SCAN predicts that BAl2P2As (I-4m2, tetragonal) has a m_e* of 0.34 mₑ. DFT-PBEsol gives K3BrO (Pm-3m, cubic) a m_e* of 0.34 mₑ.